Simulation summary

[DFT-r2SCAN] YFe₂Ge₂ (I4/mmm), element: Fe: maximum isomer shift difference Δδ between ⁵⁷Fe sites = 0.00 mm/s, ⁵⁷Fe quadrupole splitting = 0.05 mm/s